With DFT (r2SCAN), we obtain for Ga4Al2BP7 [R3m] a lattice constant a of 3.779 Å and a lattice constant c of 65.05 Å. Calculations on Ca substituting for Li in ferroelectric LiNbO3 [R3c] (1 in 8) with DFT (r2SCAN) yield a lattice constant a of 5.239 Å, a lattice constant c of 13.79 Å, a mean distance from the doped site to its 6 nearest neighbours of 2.359 Å and a change in volume per atom of 3.254 %. Calculations on In$_\text{Cd}$ (site 1 of 3) in tetragonal Cd$_6$S$_5$Se [No. 115] (1 in 12) with DFT (r2SCAN) yield a lattice constant a of 4.215 Å, a lattice constant c of 17.82 Å, a mean distance from the doped site to its 4 nearest neighbours of 2.576 Å and a change in volume per atom of 1.445 %. Calculations on Sc3ZnAl2 [P4/mmm] with DFT (r2SCAN) yield a lattice constant a of 3.310 Å, a lattice constant c of 10.39 Å, a density of 3.708 g/cm³, a mean distance to the nearest neighbour of 2.900 Å and a shortest distance between two atoms of 2.867 Å. With DFT (r2SCAN), we obtain for Ge$_\text{In}$ (site 1 of 4) in orthorhombic In$_8$P$_7$As [No. 47] (1 in 16) a lattice constant a of 3.879 Å, a lattice constant b of 7.783 Å, a lattice constant c of 11.02 Å, a mean distance from the doped site to its 6 nearest neighbours of 2.663 Å and a change in volume per atom of -0.942 %. Calculations on CaTa2O6 [C2/m] with hybrid DFT (HSE06) yield a lattice constant a of 9.992 Å, a lattice constant b of 3.820 Å, a lattice constant c of 7.267 Å, a density of 6.646 g/cm³, a mean distance to the nearest neighbour of 1.922 Å and a β of the conventional cell of 116.2 °. With DFT (r2SCAN), we obtain for Be substituting for Mg (next to 1 S and 3 Se) in MgCdSSe [Cm] (1 in 8) a lattice constant a of 15.27 Å, a lattice constant b of 4.155 Å, a lattice constant c of 7.174 Å, a mean distance from the doped site to its 4 nearest neighbours of 2.269 Å and a change in volume per atom of -2.508 %. With hybrid DFT (HSE06), we obtain for Ba$_\text{Ra}$ in cubic Ra$_2$LuSbO$_6$ [No. 225] (25% Ba) a lattice constant a of 8.422 Å, a mean distance from the doped site to its 12 nearest neighbours of 2.968 Å and a change in volume per atom of -0.760 %. Calculations on tetragonal Y$_4$FeZn$_3$ [No. 123] with DFT (r2SCAN) yield a lattice constant a of 3.552 Å and a lattice constant c of 14.15 Å. With DFT (r2SCAN), we obtain for Cs2NaWF6 [Fm-3m] a lattice constant a of 8.815 Å. With DFT (r2SCAN), we obtain for tetragonal BaGa$_3$Si [No. 107] a lattice constant a of 4.645 Å and a lattice constant c of 10.15 Å. Calculations on BZrN2Cl [I-4m2] with DFT (r2SCAN) yield a lattice constant a of 3.954 Å and a lattice constant c of 8.814 Å.